{"formula": "amorphous InGaZnO4 of low density (5.53 g/cm³)", "case": "Zn atom (bonded to 4 O; 3.23 Å from the defect) at an O vacancy holding one H (charge -1; as H on metal; the missing O was bonded to 2 In and 1 Zn; nearest metals Zn at 1.7 Å, In at 1.7 Å, In at 2.3 Å, Zn at 3.2 Å and In at 3.3 Å)", "xc": "LAK on r2SCAN geometries", "remark": "such values missed their lab check; a learned potential made the glass; metals trap two of the electrons, and in HSE06 such forms are almost never as stable as charge +1", "QCC C_Q for Zn-67 [MHz]": -14.8}